Calculated properties

With one-shot HSE06 on r2SCAN+rVV10 orbitals and geometries, we obtain for a (210)-cut slab of B1-MgO (Fm-3m) with 16 cationic layers and vacuum on both sides (2×1 cell, with 2 H2O taken up on each face per 39 Å² cell) (remark: not checked against measurements) an energy relative to the bulk rock salt (Fm-3m) phase and free H2O at 0 K of 41.3 meV per cation.